| compound | space group | case | theory | remark | result |
|---|---|---|---|---|---|
| potassium hexafluorobismuthate | No. 132 | - | PBEsol | without LO-TO splitting | ω_max(Γ) 564 cm⁻¹ |
| AlGa5N6 | No. 146 | under uniaxial strain of +1.6% in the [0001] direction, other dimensions fixed | MACE-MPA-0 (machine-learned potential) | - | E_strain 3.220 meV/atom; uniaxial stress (tension positive) 5.563 GPa |
| Al5GaAs6 | No. 25 | +1.5% equibiaxial strain in (001) | PBE+D4 | - | effective mass of electrons 0.09 m_e |
| Ge5SiN8 | No. 82 | - | PBE0 | - | calculated bandgap energy 4.09 eV |
| L12 NiPt3 | Pm-3m | -3.6% biaxial strain in the (110) plane | PBE | doubtful | E_strain 38.29 meV/atom; mean in-plane stress (negative in compression) -10.22 GPa |
| Zn3Cd2S5 | No. 160 | - | LDA | - | V/N 20.8 Å^3/atom |
| MoTe2 | - | sheet, +1.2% uniaxial strain along a shortest lattice vector | PBEsol | - | VBM depth below vacuum 4.96 eV |
| NbTaC | No. 156 | +1.5% equibiaxial strain in (0001) | PET-MAD-S 1.6 (machine-learned potential) | - | E_strain 8.006 meV/atom; mean in-plane stress (negative in compression) 5.992 GPa |
| Fe3Mn2 | No. 69 | -2.4% equibiaxial strain in (001) | MEAM (force field) | - | V/N 11.6 Å^3/atom |
| indium | No. 220 | -1% equibiaxial strain in (001) | LDA | - | E_strain 1.391 meV/atom; mean in-plane stress (negative in compression) -0.641 GPa |
| AlAg2Ir2As | No. 99 | - | LAK | doubtful | density of states within about 0.2 eV of the Fermi energy 0.146 states/eV per atom |
| δ3-molybdenum mononitride | - | +1.5% equibiaxial strain in (0001) | LDA | - | εzz (z normal to the (0001) plane) -0.929 % |
| MnAgF3 | No. 221 | - | PBEsol | not the ground state | enthalpy of formation -1.65 eV per atom |
| SnZrSe4 | - | 2D sheet, uniaxial Δa/a0 = -1%, with a the shortest lattice vector | PBEsol | - | calculated bandgap energy 0.00 eV |
| Co3Fe9O16 | No. 115 | - | r²SCAN | - | highest spin magnetic moment among all atomic sites 4.050 Bohr magnetons |
| AlGaIn2O6 | No. 187 | -0.5% equibiaxial strain in (0001) | LAK | - | calculated smallest valence-to-conduction band gap at the same k-point 3.128 eV |